Calculated properties

DFT-LDA run on Pd2CuSn (No. 225), fixed Ni2CuSn cell (remark: without LO-TO splitting) finished: top zone-centre optical mode = 270 1/cm
WC run on PdTe (Fm-3m), +1.5% biaxial strain in the (001) plane (remark: without LO-TO splitting) finished: top zone-centre optical mode = 153 1/cm
GGA-PBEsol run on Ir7Mn2 (P-31m) (remark: not the ground state; without LO-TO splitting) finished: top zone-centre optical mode = 267 1/cm
r²SCAN+D3(BJ) run on C48H20Cl4 (No. 2), under an applied pressure of 2 GPa (remark: without LO-TO splitting) finished: top zone-centre optical mode = 3303 1/cm